Simulation summary

a-HfO2 (6.7 OH/nm²), reaction [C7H5O2]* + HfCl4 → Cl* + [C7H5O2]HfCl3* at a full inhibitor layer of benzoic acid (bound by PhCOOH + OH* → C7H5O2* + H2O; 5.0 per nm²), less one molecule per cell,, 1.19 nm² surface unit cell; r²SCAN+rVV10 (remark: not checked against measurements; in the adsorbed product the ligand only bridges to the surface; one patch of a glass that a learned potential made; other bonds change too); reaction energy (from the separated reactants to the adsorbed products): -0.39 eV